Simulation summary

## low-density amorphous InGaZnO4 (5.24 g/cm³), Zn atom (neighbours O at 1.91, 2.00 and 2.14 Å; H at 1.81 Å; nearest metal Ga at 2.83 Å; 1.81 Å from the defect) at an O vacancy holding one H (charge +1; as H on metal; the missing O was bonded to 1 In, 1 Ga and 1 Zn; nearest metals Zn at 1.9 Å, In at 2.2 Å, Zn at 2.7 Å, Ga at 2.9 Å and In at 3.2 Å)
LAK on r2SCAN geometries results
remark: such values missed their lab check; a learned potential made the glass
⁶⁷Zn quadrupole coupling constant (C_Q): -22.1 MHz
quadrupolar asymmetry parameter η_Q: 0.76

## amorphous In-Ga-Zn-O (In:Ga:Zn = 1:3:6), Zn atom (bonded to 4 O; 3.12 Å from the defect) at interstitial H (charge -1; as a hydroxyl; nearest metals Ga at 2.3 Å, Zn at 2.4 Å, Zn at 2.5 Å, Zn at 2.6 Å and Zn at 2.6 Å)
r2SCAN results
remark: such values missed their lab check; a learned potential made the glass; metals trap two of the electrons, and in HSE06 such forms are almost never as stable as charge +1; includes a lasting rearrangement of the glass
⁶⁷Zn quadrupole coupling constant (C_Q): 18.4 MHz
quadrupolar asymmetry parameter η_Q: 0.22

## amorphous In-Ga-Zn-O (In:Ga:Zn = 1:1:2), Zn atom (bonded to 3 O; to 4 O without the defect; 1.61 Å from the defect) at an O vacancy (charge 0; the missing O was bonded to 1 Ga and 2 Zn; nearest metals Ga at 1.5 Å, Zn at 1.6 Å, Zn at 2.0 Å, Zn at 3.5 Å and Zn at 3.6 Å)
r2SCAN results
remark: such values missed their lab check; a learned potential made the glass
⁶⁷Zn quadrupole coupling constant (C_Q): 18.0 MHz
quadrupolar asymmetry parameter η_Q: 0.16

## amorphous In-Zn-O with In:Zn = 1:1, Zn atom (bonded to 4 O; 3.58 Å from the defect) at interstitial H (charge -1; as a hydroxyl; nearest metals Zn at 2.5 Å, Zn at 2.5 Å, Zn at 2.6 Å, In at 2.6 Å and In at 2.6 Å)
LAK on r2SCAN geometries results
remark: such values missed their lab check; a learned potential made the glass; metals trap two of the electrons, and in HSE06 such forms are almost never as stable as charge +1; the sign means little, as η is near 1
⁶⁷Zn quadrupole coupling constant (C_Q): -22.2 MHz

## amorphous In-Ga-Zn-O (In:Ga:Zn = 1:3:2), Zn atom (bonded to 5 O at 1.88 to 2.13 Å), defect-free, quenched sample 4
r2SCAN with semicore states results
remark: such values missed their lab check; a learned potential made the glass
⁶⁷Zn quadrupole coupling constant (C_Q): -17.3 MHz

## amorphous Ga-Zn-O with Ga:Zn = 1:5, Zn atom (bonded to 3 O; to 4 O without the defect; 3.90 Å from the defect) at an O vacancy holding one H (charge -1; as H on metal; the missing O was bonded to 4 Zn; nearest metals Zn at 1.8 Å, Zn at 1.8 Å, Zn at 2.2 Å, Zn at 2.7 Å and Zn at 3.3 Å)
LAK on r2SCAN geometries results
remark: such values missed their lab check; a learned potential made the glass; metals trap two of the electrons, and in HSE06 such forms are almost never as stable as charge +1
⁶⁷Zn quadrupole coupling constant (C_Q): 7.6 MHz

## amorphous In-Ga-Zn-O (In:Ga:Zn = 1:1:4), Zn atom (bonded to 4 O; 3.87 Å from the defect) at an O vacancy holding one H (charge +1; as H on metal; the missing O was bonded to 1 Ga and 2 Zn; nearest metals Ga at 1.7 Å, Zn at 1.9 Å, Zn at 2.9 Å, Ga at 3.4 Å and Zn at 3.4 Å)
r2SCAN results
remark: such values missed their lab check; a learned potential made the glass
⁶⁷Zn quadrupole coupling constant (C_Q): -20.0 MHz
quadrupolar asymmetry parameter η_Q: 0.74

## amorphous In-Zn-O with In:Zn = 1:5, Zn atom (bonded to 4 O; 2.93 Å from the defect) at an O vacancy holding two H (charge 0; as two H on metals; the missing O was bonded to 1 In and 3 Zn; nearest metals Zn at 2.0 Å, Zn at 2.1 Å, In at 2.4 Å, Zn at 2.6 Å and Zn at 2.6 Å)
HSE06 on r2SCAN geometries results
remark: such values missed their lab check; a learned potential made the glass
⁶⁷Zn quadrupole coupling constant (C_Q): 16.9 MHz

## amorphous In-Zn-O with In:Zn = 1:3, Zn atom (bonded to 5 O; 3.64 Å from the defect) at an O vacancy holding one H (charge +1; as H on metal; the missing O was bonded to 1 In and 3 Zn; nearest metals Zn at 1.9 Å, Zn at 2.0 Å, In at 2.3 Å, Zn at 2.4 Å and Zn at 3.1 Å)
HSE06 on r2SCAN geometries results
remark: such values missed their lab check; a learned potential made the glass
⁶⁷Zn quadrupole coupling constant (C_Q): 17.4 MHz

## amorphous In-Ga-Zn-O (In:Ga:Zn = 4:2:3), Zn atom (bonded to 4 O; 2.49 Å from the defect) at interstitial H (charge -1; as a hydroxyl; nearest metals Zn at 2.5 Å, Zn at 2.5 Å, In at 2.6 Å, In at 2.9 Å and In at 3.0 Å)
LAK on r2SCAN geometries results
remark: such values missed their lab check; a learned potential made the glass; it may ionize in a larger cell; metals trap two of the electrons, and in HSE06 such forms are almost never as stable as charge +1
⁶⁷Zn quadrupole coupling constant (C_Q): 42.2 MHz

## amorphous In-Zn-O with In:Zn = 1:2, Zn atom (bonded to 4 O; 3.68 Å from the defect) at interstitial H (charge -1; as a hydroxyl; nearest metals Zn at 2.5 Å, Zn at 2.5 Å, In at 2.5 Å, Zn at 2.6 Å and Zn at 2.8 Å)
r2SCAN results
remark: such values missed their lab check; a learned potential made the glass; metals trap two of the electrons, and in HSE06 such forms are almost never as stable as charge +1
⁶⁷Zn quadrupole coupling constant (C_Q): -22.5 MHz
quadrupolar asymmetry parameter η_Q: 0.31

## amorphous Ga-Zn-O with Ga:Zn = 1:1, Zn atom (bonded to 4 O; 3.90 Å from the defect) at interstitial H (charge -1; as a hydroxyl; nearest metals Zn at 2.5 Å, Ga at 2.6 Å, Zn at 2.6 Å, Zn at 2.6 Å and Zn at 2.6 Å)
LAK on r2SCAN geometries results
remark: such values missed their lab check; a learned potential made the glass; it may ionize in a larger cell; metals trap two of the electrons, and in HSE06 such forms are almost never as stable as charge +1; includes a lasting rearrangement of the glass
⁶⁷Zn quadrupole coupling constant (C_Q): -29.7 MHz

## amorphous In-Zn-O with In:Zn = 2:1, Zn atom (bonded to 4 O at 1.86 to 2.17 Å), defect-free, quenched sample 2
r2SCAN with semicore states results
remark: such values missed their lab check; a learned potential made the glass
⁶⁷Zn quadrupole coupling constant (C_Q): 46.1 MHz

## amorphous In-Zn-O with In:Zn = 5:1, Zn atom (bonded to 4 O; 3.25 Å from the defect) at an O vacancy (charge +2; the missing O was bonded to 4 In; nearest metals In at 2.3 Å, In at 2.5 Å, In at 2.6 Å, In at 2.7 Å and Zn at 3.2 Å)
r2SCAN results
remark: such values missed their lab check; a learned potential made the glass; the sign means little, as η is near 1
⁶⁷Zn quadrupole coupling constant (C_Q): 17.7 MHz
quadrupolar asymmetry parameter η_Q: 0.90

## amorphous Ga-Zn-O with Ga:Zn = 2:1, Zn atom (bonded to 5 O at 1.92 to 2.49 Å), defect-free, quenched sample 2
r2SCAN results
remark: such values missed their lab check; a learned potential made the glass
⁶⁷Zn quadrupole coupling constant (C_Q): 20.5 MHz
quadrupolar asymmetry parameter η_Q: 0.65

## amorphous In-Ga-Zn-O (In:Ga:Zn = 5:1:3), Zn atom (bonded to 5 O at 1.99 to 2.28 Å), defect-free, quenched sample 1
r2SCAN with semicore states results
remark: such values missed their lab check; a learned potential made the glass
⁶⁷Zn quadrupole coupling constant (C_Q): 18.1 MHz

## amorphous In-Ga-Zn oxide (In:Ga:Zn = 3:1:2), Zn atom (bonded to 4 O; 3.98 Å from the defect) at an O vacancy (charge 0; the missing O was bonded to 2 In and 1 Ga; nearest metals In at 1.7 Å, In at 1.9 Å, Ga at 2.3 Å, In at 3.3 Å and In at 3.7 Å)
LAK on r2SCAN geometries results
remark: such values missed their lab check; a learned potential made the glass; it may ionize in a larger cell
⁶⁷Zn quadrupole coupling constant (C_Q): -22.4 MHz

## amorphous Ga-Zn-O with Ga:Zn = 5:1, Zn atom (bonded to 4 O at 1.93 to 2.32 Å), defect-free, quenched sample 1
r2SCAN with semicore states results
remark: such values missed their lab check; a learned potential made the glass
⁶⁷Zn quadrupole coupling constant (C_Q): 29.5 MHz

## amorphous In-Ga-Zn-O (In:Ga:Zn = 2:2:1), Zn atom (bonded to 4 O at 1.93 to 2.06 Å), defect-free, quenched sample 2
r2SCAN results
remark: such values missed their lab check; a learned potential made the glass
⁶⁷Zn quadrupole coupling constant (C_Q): -12.2 MHz
quadrupolar asymmetry parameter η_Q: 0.31

## amorphous In-Ga-Zn-O (In:Ga:Zn = 5:1:6), Zn atom (bonded to 4 O; 2.63 Å from the defect) at interstitial H (charge +1; as a hydroxyl; nearest metals Zn at 2.5 Å, Zn at 2.6 Å, In at 2.7 Å, In at 3.0 Å and Zn at 3.3 Å)
HSE06 on r2SCAN geometries results
remark: such values missed their lab check; a learned potential made the glass
⁶⁷Zn quadrupole coupling constant (C_Q): -20.7 MHz

## amorphous Ga-Zn-O with Ga:Zn = 1:2, Zn atom (bonded to 4 O; 2.79 Å from the defect) at interstitial H (charge -1; as H on metal; nearest metals Zn at 1.6 Å, Zn at 1.6 Å, Zn at 2.6 Å, Zn at 2.8 Å and Zn at 3.5 Å)
LAK on r2SCAN geometries results
remark: such values missed their lab check; a learned potential made the glass; usually not the lowest form at this charge; includes a lasting rearrangement of the glass
⁶⁷Zn quadrupole coupling constant (C_Q): 28.8 MHz

## amorphous In-Ga-Zn-O (In:Ga:Zn = 4:1:1), Zn atom (bonded to 5 O; 3.77 Å from the defect) at an O vacancy holding one H (charge -1; as H on metal; the missing O was bonded to 3 In and 1 Zn; nearest metals Ga at 1.7 Å, In at 1.7 Å, In at 2.5 Å, In at 2.9 Å and Zn at 3.2 Å)
HSE06 on r2SCAN geometries results
remark: such values missed their lab check; a learned potential made the glass; metals trap two of the electrons, and in HSE06 such forms are almost never as stable as charge +1
⁶⁷Zn quadrupole coupling constant (C_Q): 14.9 MHz

## amorphous In-Ga-Zn-O (In:Ga:Zn = 2:1:1), Zn atom (neighbours O at 1.95, 2.03 and 2.05 Å; H at 1.65 Å; nearest metal Zn at 2.97 Å; 1.65 Å from the defect) at an O vacancy holding one H (charge +1; as H on metal; the missing O was bonded to 1 In, 1 Ga and 1 Zn; nearest metals Zn at 1.7 Å, In at 2.1 Å, Ga at 2.5 Å, Ga at 3.0 Å and Zn at 3.6 Å)
HSE06 on r2SCAN geometries results
remark: such values missed their lab check; a learned potential made the glass; includes a lasting rearrangement of the glass
⁶⁷Zn quadrupole coupling constant (C_Q): 20.3 MHz
quadrupolar asymmetry parameter η_Q: 0.25